DFT results

We ran r2SCAN+D3(BJ) on a neutral Pt$_{Pd}$ center in Pd$_3$Pt$_3$Ti$_2$ (space group #194) (48-site supercell) and found that its density of states within about 0.4 eV of the Fermi level is 0.358 states/eV per atom.